Calculated properties

| Compound | Space group | System | Method | Result | experimental value |
|---|---|---|---|---|---|
| Pt | #139 | - | PBEsol | mass per unit volume 21.34 g/cc; avg. NN distance rNN 2.703 Å; unit-cell parameter a 3.351 Å; length of lattice vector c 2.703 Å; mean separation ⟨d⟩ between platinum and its 10 closest neighbors 2.723 Å | Pt (Fm-3m): density = 21.4 g/cm³ (at STP) |
| MoGeSi | #63 | - | LDA | volume 13.9 Å3/atom | - |
| CdZnSeTe | #25 | - | Stillinger-Weber (force field) | volume 28.0 Å3/atom | - |
| Sc2PBi | #166 | - | PBE | volume 22.7 Å3/atom | - |
| PdPtGeSi | #7 | superlattice period 2 + 2 | MACE-MPA-0 (machine-learned potential) | volume 15.8 Å3/atom | - |
| PbSnSSe | #160 | - | PBE | unit-cell parameter a 4.265 Å; length of lattice vector c 21.00 Å; mass per unit volume 6.578 g/cc; avg. NN distance rNN 2.957 Å; mean separation ⟨d⟩ between selenium and its 6 closest neighbors 3.067 Å | - |
| Bi2Se2Te | - | sheet, two layers, parallel, Se over Se | HSE06@PBE | calculated E_gap 1.47 eV | - |
| CoNiCu2Al4 | #123 | superlattice period 1 + 1 | PBE | formation enthalpy -0.43 eV atom⁻¹ | - |
| TaNbPSbS2 | #6 | superlattice period 2 + 2 | PET-OMAD-S (machine-learned potential) | arithmetic mean of the Voigt and Reuss shear moduli 51.36 GPa; aggregate Young's modulus Y (VRH) 129.4 GPa; Poisson's ratio (Hill) 0.260; longitudinal wave velocity of the polycrystalline aggregate 4.661 km/s; transverse acoustic velocity vT in polycrystalline form 2.656 km/s; Debye temperature derived from elastic moduli 331.4 K | - |
| WMoS2Se2 | #156 | - | LDA | harmonic average of the effective mass of holes over crystal directions 0.759 m_0 | - |
| ScInO3 | #156 | superlattice period 3 + 3 | PBEsol | volume 11.6 Å3/atom | - |
| HfZrSe2Te2 | C2/m | 2 + 2 superlattice | PBE+D3(BJ) | mass per unit volume 7.078 g/cc; avg. NN distance rNN 2.733 Å; unit-cell parameter a 14.19 Å; b-axis length 3.819 Å; length of lattice vector c 13.13 Å; angle β between the conventional lattice vectors a and c 115.8 degrees | - |